Calculated properties

trigonal Cr$_8$GaTa$_3$ (P3m1) was studied in DFT (r2SCAN), where its mean Bader charge (Ta) equals 0.72 e, its mean Bader charge (Cr) equals -0.25 e and its mean Bader charge (Ga) equals -0.17 e. Within DFT (r2SCAN), hexagonal Ca$_2$Ir$_3$Ti (P6$_3$/mmc) is found to have a states at the Fermi level of 0.78 per eV per atom. Within r²SCAN+U, VSbO2Br (P21/m) is found to have a volume of 17.9 Å³/atom. Within r²SCAN+rVV10 shifted to the HSE06 gap, orthorhombic Bi$_2$S$_2$Se (Immm) is found to have a refractive index at long wavelengths of 3.81, an electronic permittivity of 14.5, a refractive index at 589 nm of 4.86, a birefringence at long wavelengths of 0.193, a birefringence at 589 nm of 1.403 and an onset of direct absorption at 1 per μm of 1.38 eV.